Simulation summary

the gas-phase dissociation WF5(NEt2) → WF4(NEt2) + F was studied in B2GP-PLYP-D3(BJ)//ωB97X-D3(BJ) (remark: not checked against measurements), where its bond dissociation energy at 0 K equals 4.52 eV.
the gas-phase dissociation ZnFI → ZnF + I was studied in PBE0-D3(BJ)//ωB97X-D3(BJ) (remark: not checked against measurements), where its bond dissociation energy at 0 K equals 3.23 eV.
CF3OH → CF2OH + F (gas phase) (parent molecule: trifluoromethanol) was studied in PBE0-D3(BJ)//ωB97X-D3(BJ) (remark: not checked against measurements), where its bond dissociation energy at 0 K equals 5.30 eV.
Within ωB97M-V//ωB97X-D3(BJ), the gas-phase dissociation HI → I + H (remark: not checked against measurements) is found to have a bond dissociation energy at 0 K of 2.92 eV.
the gas-phase dissociation TaCl3(OtBu) → TaCl3 + OtBu was studied in PBE0-D3(BJ)//ωB97X-D3(BJ) (remark: not checked against measurements; a ground state's spin is unsure), where its bond dissociation energy at 0 K equals 4.65 eV.
the gas-phase dissociation MoCp(OMe)2 → Mo(OMe)2 + Cp was studied in B2GP-PLYP-D3(BJ)//ωB97X-D3(BJ) (remark: not checked against measurements; a ground state's spin is unsure), where its bond dissociation energy at 0 K equals 3.72 eV.
the gas-phase dissociation TaF4(OH) → TaF4 + OH was studied in r2SCAN-D4//ωB97X-D3(BJ) (remark: not checked against measurements), where its bond dissociation energy at 0 K equals 5.00 eV.
Within ωB97M-V//ωB97X-D3(BJ), the gas-phase dissociation Ru(C2Me2)(CO)3 → Ru(C2Me2)(CO)2 + CO (C2Me2: 2-butyne) (remark: not checked against measurements) is found to have a bond dissociation energy at 0 K of 1.42 eV.
the removal of OH from gaseous IrCl(OH) to leave IrCl was studied in PBE0-D3(BJ)//ωB97X-D3(BJ) (remark: not checked against measurements), where its bond dissociation energy at 0 K equals 3.80 eV.
Ir(O)H2 → Ir(O)H + H (gas phase) was studied in PBE0-D3(BJ)//ωB97X-D3(BJ) (remark: not checked against measurements), where its bond dissociation energy at 0 K equals 2.85 eV.
the gas-phase dissociation Hf(NH2)2(NMe2) → Hf(NH2)(NMe2) + NH2 was studied in r2SCAN-D4//ωB97X-D3(BJ) (remark: not checked against measurements), where its bond dissociation energy at 0 K equals 4.61 eV.
SbFCl2 → SbFCl + Cl (gas phase) was studied in B2GP-PLYP-D3(BJ)//ωB97X-D3(BJ) (remark: not checked against measurements), where its bond dissociation energy at 0 K equals 3.44 eV.
Within r2SCAN-D4//ωB97X-D3(BJ), the gas-phase dissociation Hf(MeCp)(NMe2)2 → Hf(MeCp)(NMe2) + NMe2 (remark: not checked against measurements; a ground state's spin is unsure) is found to have a bond dissociation energy at 0 K of 3.90 eV.
Within B2GP-PLYP-D3(BJ)//ωB97X-D3(BJ), the gas-phase dissociation MoO2Cl2(NHMe2) → MoOCl2(NHMe2) + O (remark: not checked against measurements; a ground state's spin is unsure) is found to have a bond dissociation energy at 0 K of 5.99 eV.
Within B2GP-PLYP-D3(BJ)//ωB97X-D3(BJ), the gas-phase dissociation La(OMe)3 → La(OMe)2 + OCH3 (remark: not checked against measurements) is found to have a bond dissociation energy at 0 K of 4.60 eV.
SF2Br → SFBr + F (gas phase) was studied in B2GP-PLYP-D3(BJ)//ωB97X-D3(BJ) (remark: not checked against measurements), where its bond dissociation energy at 0 K equals 2.05 eV.